First-principles data

compound; system; functional; remark; segregation energy from its most stable site in bulk Ru (negative if bound) [eV]
C interstitial at the asymmetric 86° (8 -9 1 5)/(4 -3 -1 -15) grain boundary in hcp Ru; ML-potential energy ranking 35 of 84 (1 = lowest energy), solute loading 0.97 atoms per nm²; RPBE; not checked against measurements; -0.53